DFT results

When the (100) facet of Y2Mo3O12 (yttrium molybdate) in #32 (terminated by O (out of 4 O), with O, a half layer of Y2Mo2O2, 3 O (out of 4 O) and O beneath, from the bulk band edges) is calculated with HSE06, the electron affinity χ is 3.55 eV. When CdCu2SiS4(001) surface in #121 (terminated by a half layer of Cu, with 2 S beneath, from the bulk band edges) is calculated with HSE06, the electron affinity χ is 3.32 eV.